First-principles data

HSE06 ΔSCF on r2SCAN geometries predicts that an O atom (neighbours Ga at 1.83 Å (which has 4 O), In at 2.05 Å (5 O), In at 2.14 Å (6 O); 2.39 Å from the defect) at an O vacancy holding two H (charge 0; as two H on metals; the missing O was bonded to 4 Ga; nearest metals Ga at 1.6 Å, Ga at 2.1 Å, Ga at 2.3 Å, Ga at 2.3 Å and Ga at 3.2 Å) in amorphous In-Ga-O with In:Ga = 1:2 (remark: not checked against measurements; a learned potential made the glass) has an oxygen 1s core-level binding energy minus its mean value in the film without defects of -0.12 eV. HSE06 ΔSCF gives an O atom (bonded to 3 Hf at 2.06 to 2.11 Å; 5.3 Å into the amorphous HfO2 from the interface) in a stack of amorphous HfO2 on amorphous SiO2 (model 2) (remark: atoms' shifts narrowly missed their lab check; one small model of the interface) a ΔE_B(O 1s) referenced to the average line position inside the a-HfO₂ layer of 0.02 eV. HSE06 ΔSCF on r2SCAN geometries gives an O atom (neighbours Ga at 1.81 Å (which has 4 O), In at 2.06 Å (5 O), In at 2.37 Å (6 O); 2.35 Å from the defect) at interstitial H (charge -1; as H on metal; nearest metals In at 1.8 Å, In at 2.0 Å, Ga at 2.8 Å, In at 3.0 Å and Ga at 3.1 Å) in amorphous In-Ga-O with In:Ga = 3:1 (remark: not checked against measurements; a learned potential made the glass; usually not the lowest form at this charge; without the cell's charged background, about 0.2 eV higher per unit of positive charge) an oxygen 1s core-level binding energy minus its mean value in the film without defects of -0.59 eV. r2SCAN ΔSCF on HSE06 geometries gives an O atom (bonded to 3 Hf at 2.01 to 2.16 Å; 5.9 Å into the amorphous HfO2 from the interface) in a stack of amorphous HfO₂/amorphous InGa₃Zn₂O₈ heterostructure (remark: atoms' shifts narrowly missed their lab check; one small model of the interface; includes this model's interface dipole) a ΔE_B(O 1s) referenced to the average line position inside the a-InGa₃Zn₂O₈ layer of -0.47 eV.